At the r²SCAN level, ordered Ba₀.₇₅Sr₀.₂₅C₂ [C2] shows a Ba–neighbour distance averaged over the 8 closest atoms of 3.044 Å and a Sr–neighbour distance averaged over the 8 closest atoms of 2.914 Å.

According to SevenNet-l3i5 (machine-learned potential), ZrPd₃Au₂ [Cmmm] has a ΔHf of -0.54 eV/atom.

At the HSE level, CdZn₂SeTe₂ [I4̄m2] shows a ΔHf of -0.66 eV/atom.

At the PBEsol+DMFT level, HfVSi [P4/nmm] (remark: doubtful: differences from other cells or methods may come from unequal k-meshes, smearings or other settings) shows a quasi-particle mass in units of the bare band mass of 1.185.

According to PET-OMAD-S (machine-learned potential), Cd4SSe2Te [P-4m2] has a ΔHf of -0.52 eV/atom.

According to r²SCAN, NaLa₂TaS₄O₂ [P1] has a mean atomic volume of 21.5 Å3/atom.

At the GGA-PBEsol level, Al₆P₅As [P4̄m2] shows a mh* (harmonic average over directions) of 0.351 m_e, an isotropic shear modulus μ (Hill approximation) of 44.69 GPa, an isotropic Young's modulus in the Voigt–Reuss–Hill (VRH) scheme of 114.0 GPa, an elastic modulus C11 of 153.3 GPa and an elastic modulus C12 of 36.18 GPa.

At the HSE level, Co₂HfSi₂ [I4/mmm] (remark: without LO-TO splitting) shows a highest Γ-point phonon frequency of 534 cm⁻¹.

At the HSEsol level, Sc₆YInO₁₂ [R3̄] (remark: without LO-TO splitting) shows a highest Γ-point phonon frequency of 682 cm⁻¹.

According to r²SCAN, NaSr2CsCl6 [R3] (remark: without LO-TO splitting) has a highest Γ-point phonon frequency of 244 cm⁻¹.

At the GGA-PBEsol level, elpasolite-type Cs₂NaAlF₆ ((001)-plane biaxial strain: +2%, cell clamped out of plane) shows a lowest ω_opt(Γ) (< 0 if imaginary) of 74.90 cm⁻¹.

At the GGA-PBEsol level, Ba₂SrSc [P4mm] shows a bulk modulus B of 14 GPa.